We ran DFT-r2SCAN on a cadmium dopant on a bismuth site in BiInS3 (Pnma) (sublattice concentration 1/8) and found that its energy of substitution is 1.13 eV.
When a palladium dopant on a silver site in AgLa4Mg3 (P4/mmm) (sublattice concentration 1/4) is calculated with DFT-HSE06, the energy of substitution is -1.17 eV.
We ran DFT-r2SCAN on a cobalt dopant on a manganese site (8-fold site) in Fe5Ge3Mn (P-31m) (sublattice concentration 1/4) (remark: doubtful) and found that its energy of substitution is -0.28 eV.
When an indium dopant on a copper site in stannite Cu2Se4SnZn (sublattice concentration 1/10) is calculated with MACE-MPA-0 (machine-learned potential), the energy of substitution is 0.08 eV.
We ran DFT-HSE06 on Ge substituting for Al in Hf3Rh2Al3 (P-62m) (1 in 9) (remark: doubtful: it includes the strain energy of another functional's geometry) and found that its energy of substitution is -0.11 eV.
We ran r2SCAN+rVV10+SOC on an antimony dopant on a platinum site in pyrite N2Pt (sublattice concentration 1/16) and found that its energy of substitution is 2.53 eV.
When an antimony dopant on a silicon site (site 1 of 2) in CuInO6Si2 (R3) (sublattice concentration 1/8) is calculated with DFT (LDA) (remark: doubtful: it includes the strain energy of another functional's geometry), the energy of substitution is 5.56 eV.
We ran DFT-r2SCAN on a hafnium dopant on a zirconium site (next to 8 In and 4 Zr) in AuIn3Zr4 (P4/mmm) (sublattice concentration 1/16) and found that its energy of substitution is 0.37 eV.
When an indium dopant on a zinc site (next to 4 Ir and 6 Zn) in Ir4LaZn8 (C2/m) (sublattice concentration 1/16) is calculated with MS0 (remark: doubtful: it includes the strain energy of another functional's geometry), the energy of substitution is 0.41 eV.
We ran DFT-HSE06 on a germanium dopant on a nickel site in δ-Al3Ni2 (sublattice concentration 1/12) (remark: doubtful: it includes the strain energy of another functional's geometry) and found that its energy of substitution is 1.90 eV.
We ran DFT-PBEsol on a zirconium dopant on a tungsten site in GaRh9W2 (P4/mmm) (sublattice concentration 1/8) and found that its energy of substitution is -1.54 eV.
We ran vdW-DF3-opt1 on a gold dopant on a vanadium site in CV2 (P-3m1) (sublattice concentration 1/18) and found that its energy of substitution is 2.91 eV.
We ran DFT-PBEsol on a gallium dopant on a germanium site (next to 3 In) in Ba3Ge4In2 (C2/m) (sublattice concentration 1/12) and found that its energy of substitution is 0.31 eV.
When a copper dopant on a magnesium site in AuInMg2 (P4/mmm) (sublattice concentration 1/16) is calculated with DFT-PBEsol, the energy of substitution is 0.97 eV.
When Ta substituting for Y (next to 12 Si) in Y2RhSi3 (P63/mmc) (1 in 8) is calculated with DFT-HSE06 (remark: doubtful: it includes the strain energy of another functional's geometry), the energy of substitution is 2.71 eV.
We ran DFT-PBEsol on a potassium dopant on a lanthanum site in double perovskite GeLa2MgO6 (sublattice concentration 1/6) and found that its energy of substitution is 8.29 eV.